DFT results

We ran MACE-MPA-0 (machine-learned potential) on LaWO4 in Cmmm (remark: without LO-TO splitting) and found that its highest Γ-point phonon frequency is 781 cm-1.
When Cs2PdSe2 in Immm is calculated with r2SCAN (remark: without LO-TO splitting), the highest Γ-point phonon frequency is 226 cm-1.
When AgSiF6 in P-1 is calculated with r2SCAN (remark: without LO-TO splitting), the highest Γ-point phonon frequency is 810 cm-1.
We ran N12 on Eu2FeH6 in Fm-3m (+0.5% biaxial strain in the (001) plane) (remark: without LO-TO splitting) and found that its highest Γ-point phonon frequency is 1570 cm-1.